Computed values

| Crystal | Space group | System | Theory | Remark | Result |
|---|---|---|---|---|---|
| a bilayer of SnSSe (Se-Sn-S from the bottom) on SnSSe (S-Sn-Se from the bottom) in AbC BcA stacking | - | sites lettered from the bottom, anions in capitals | DFT-LDA | not checked against measurements | valence-band maximum (VBM) vs. vacuum above the slab -6.369 eV; CBM vs. vacuum (top surface) -5.875 eV |
| monoclinic zirconium(IV) oxide | - | La_Zr–Nb_Zr center, lowest-energy structure taken separately for each charge | r²SCAN | the supercell may bias an open shell's anisotropy; not checked against measurements | dE_f/dε_∥ ((001) biaxial strain, tension positive, charge state -1, EF = E_VBM) -227 meV/%; dE_f/dε (uniaxial stress ∥ [100], tensile ε > 0, q = -1, EF = E_VBM) -98 meV/% |
| interstitial H at the Σ9 (221)[1-10] symmetric tilt grain boundary in diamond-cubic Si | - | charge state -1, one solute atom per 1.33 nm² | HSE | not checked against measurements; no finite-size charge correction; its zero is rough, as the thin grains aren't like the bulk | segregation energy from interstitial solution in bulk silicon to the energetically most favourable site (negative if bound) -0.22 eV |
| clean Mo(110) | - | C atom (bonded to 2 H, N and C; one of 4 alike) of intact adsorbed SiH2(NEt2)2, at a coverage of 0.65/nm² | PBEsol ΔSCF on r²SCAN+rVV10 geometries | its lab check passed, but had no case like this; at best metastable, as a reacted form is lower | C 1s BE (vs. EF, one-point calibration to experiment) 285.70 eV |
| H-terminated Ge(110) except at the reaction site | - | reaction GeH3Cl(g) → GeH3* + Cl* (dissociative adsorption) at two bonded surface atoms (bare Ge and bare Ge), 1.36 nm² surface cell | transition-state theory on RPBE//r²SCAN+rVV10 | r2SCAN+rVV10 missed its lab check on barriers | lg(r/s⁻¹) per free surface site, gas → TS, 1 Torr, 300 °C -4.6; lg(r/s⁻¹) per free surface site, gas → TS, 1 Torr, 400 °C -3.7; lg(r/s⁻¹) per free surface site, gas → TS, 1 Torr, 500 °C -3.0 |
| wet-etch step in which H₃PO₄ in water breaks the Ge-O bond of Ge(OH)₂F-OSiH₃ (cluster model of the oxide formed on SiGe) | - | 3 additional explicit water molecules, 1 M etchant, associative pathway, not the lowest path found | ωB97M-V/SMD//B3LYP-D4 | this method missed its lab check | Δ‡G at 25 °C (greatest increase from the reactants or any preceding local minimum) 57.9 kJ mol⁻¹ |
| amorphous ternary oxide containing gallium and zinc in a mole ratio of 2 to 1 | - | O atom (bonded to 2 Ga and 1 Zn; 3.85 Å from the defect) (the higher in shift of 2 such) at interstitial H (charge +1; as a hydroxyl; nearest metals Zn at 2.4 Å, Zn at 2.5 Å, Ga at 2.6 Å, Zn at 2.7 Å and Ga at 3.0 Å) | r²SCAN | not checked against measurements; a learned potential made the glass; includes a lasting rearrangement of the glass; without the cell's charged background, about 0.2 eV higher per unit of positive charge; with the core hole its sign may differ | initial-state ΔBE(O 1s) vs. the O mean in the defect-free film -0.03 eV; initial-state contribution to the O 1s binding energy shift, referenced to the same atom with no defect present 0.14 eV |
| hydroxylated α-Al₂O₃(0001) slab bearing 15.3 bridging OH per square nanometer of surface | - | band of the O-H stretch of hydrogen-bonded OH bonded to two Al (2 modes per cell) at the reacting site before the step O-H* + RuCp2 → O-Ru(C5H5)* + CpH, cell area 1.4 nm² | rev-vdW-DF2 | such values missed their lab check in r2SCAN+rVV10 | ω_harm (intensity-weighted mean) 3428 1/cm |
| the aqueous cleavage of the Si-Si bond of Si(SiH3)2F-SiH3 (a cluster model of silicon) by NH2O⁻ | - | 3 further explicit waters, etchant at 1 mol/L, associative path | LC-ωPBE-D3(BJ)/SMD//B3LYP-D4 | this method missed its lab check; the change with temperature is unreliable; rough, as its top isn't a saddle | decadic logarithm of the Eyring–Polanyi rate per bond in s⁻¹ at 80 °C with etchant at 1 mol dm⁻³ -0.1 |
| HF-exposed α-quartz SiO₂(0001), 9.7 F nm⁻², with 4.2 HF nm⁻² adsorbed | - | 1.44 nm² surface cell | r²SCAN+rVV10 | a rebuilt layer, which a real surface needn't reach; from a provisional projection | mean F-Si ICOHP for added F bonded to 1 Si -9.19 eV; ⟨ICOBI⟩(F–Si), added F, CN_Si = 1 0.68 |
| copper (Cu) | #225 | Ni-S pair (Ni on Cu's site and S on Cu's site), 108-atom host supercell | PBEsol on rescaled r²SCAN geometries | not checked against measurements; only an order of magnitude, with no vibrational entropy | log10 of the equilibrium association constant K = [XY]/([X][Y]) in dilute solution at 100 °C (pair and free-solute concentrations per host atom) 2.7; log10 of the equilibrium association constant K = [XY]/([X][Y]) in dilute solution at 400 °C (pair and free-solute concentrations per host atom) 2.1 |
| Al,Cl-codoped polar orthorhombic ZrO₂ (Pca2₁) with Al on 6.25% of cation sites and Cl on 3.12% of anion sites | - | unstressed, disorder represented by a single Zr₃₀Al₂O₆₂Cl₂ quasirandom cell | HSE | not checked against measurements | ⟨ε∞⟩ 4.59 |
| monoclinic hafnium(IV) oxide | - | Mg_Hf–Ti_Hf center, spin magnetic moments of 1 and 0 μB in charge states -1 and -2, respectively | HISS | one charge is never the lowest (negative U); the carrier changes its orbital on the way; the host also self-traps holes; from an extrapolated curve; such barriers missed their lab check, and real ones can be far lower | classical barrier for hole capture at charge state -2 (configuration-coordinate diagram) 0.00 eV |
| Ga-As bond oxidation in an aqueous medium with HO₂⁻ as the oxidant (GaAs represented by a Ga(OH)₂(H₂O)-AsH₂ cluster) | - | 1 M etchant, +3 explicit H2O, multi-step oxidation | PBE0-D3(BJ)/SMD//B3LYP-D4 | this method missed its lab check; includes the metal's uptake of water; the metal may hold too few waters | Gibbs energy of the third intermediate relative to the separated reactants (with the bond whole and a new group other than water on the metal after the oxidant has split, 25 °C) -266.6 kJ/mol; TS4 free energy relative to the separate reactants at 25 °C (Ga-As breaks, 2 H transfers) -258.8 kJ mol⁻¹ |
| bare anatase TiO2(101) | - | surface Ti atom (bonded to 5 O, and to F of the adsorbate; 0.6 Å below the adsorbate-free surface's top heavy atom) beside reacted ClF3 (split into ClF2 (on O) and F (on Ti)), coverage 0.86 per nm² | HSE06 ΔSCF on r²SCAN+rVV10 geometries | its lab check passed, but had no case like this; its calibration, in a metal, may not carry over; other products may be lower; less sure, as electrons probably drifted into a level that the hole pulls down; less sure for a transition metal in a compound | Ti 2p3/2 BE (vs. E_vac of the adsorbate-free surface, one-point calibration to experiment) 464.08 eV |
| indium monophosphide (InP) | #216 | C on In's site at the P core of the 90° Shockley partial, Burgers vector 1/6⟨112⟩, line along ⟨110⟩, glide plane (111), core structure: glide set, with the double-period reconstruction, one defect per 16.7 Å of line | HSE06 on r²SCAN geometries | the same calculation in r2SCAN missed its lab check in Si | dislocation binding energy for a Fermi level 0.55 eV above the valence band maximum, positive if attractive 0.72 eV; dislocation binding energy for a Fermi level 1.35 eV above the valence band maximum, positive if attractive 1.77 eV |